Computed values

Pd [Fm-3m] by GFN1-xTB (tight binding) → bulk modulus 149 GPa; vs experimental value: bulk modulus 180.8 GPa (fcc)